Simulation summary

- GeTiO3 in Pm-3m: revPBE formation energy -1.8 eV per atom